Experiment gives HgS (cinnabar (red), P3121) a formation enthalpy of -13.9 kcal/mol, or -0.3014 eV/atom. r2SCAN+D3(BJ) gives mercuric sulfide [P4$_2$/mnm] a formation energy from the elements of -0.23 eV/atom.